Simulation summary

- bare Si(100), with buckled dimers (p(2×2)), intact adsorbed TaCl5, coverage 0.85 per nm²: r²SCAN on r²SCAN+rVV10 geometries (remark: partly dissociated, with a bond stretched by over 18%; at best metastable, as a reacted form is lower) adsorbate-induced VL shift vs. the surface before adsorption -0.22 eV
- a-SiO2 with F coverage of 4.1 nm⁻², intact adsorbed imidazole, adsorbed at an areal density of 0.69/nm²: r²SCAN on r²SCAN+rVV10 geometries (remark: one small patch, and a learned potential made the glass; the surface is metastable, as it has a lower form) adsorbate-induced VL shift vs. the surface before adsorption -0.62 eV
- hydroxylated monoclinic HfO2(-111), with 2.3 terminal OH and 2.3 bridging OH per nm², adsorbed product of the step Ru(chd)(CO)3 → Ru(chd)(CO)2* + CO (chd = 1,3-cyclohexadiene), coverage 0.76 per nm²: r²SCAN on r²SCAN+rVV10 geometries (remark: the product may have lower forms) adsorbate-induced VL shift vs. the surface before adsorption -0.15 eV
- Al2O3 (amorphous, 7.2 surface OH per nm²), intact adsorbed HNMe2, adsorbed at an areal density of 0.90/nm²: r²SCAN on r²SCAN+rVV10 geometries (remark: one small patch, and a learned potential made the glass; the surface is metastable, as it has a lower form) adsorbate-induced VL shift vs. the surface before adsorption -0.60 eV
- a-Si3N4 surface at coverages of 4.3 nm⁻² for NH2 and 4.3 nm⁻² for NH, reacted C2H4 (inserted into a surface Si-N bond), adsorbed at an areal density of 0.86/nm²: r²SCAN on r²SCAN+rVV10 geometries (remark: one small patch, and a learned potential made the glass; the surface is metastable, as it has a lower form; other products may be lower) adsorbate-induced VL shift vs. the surface before adsorption -0.05 eV